GdIr3Pt2 (space group No. 191) / HSE / volume 17.4 Å³/atom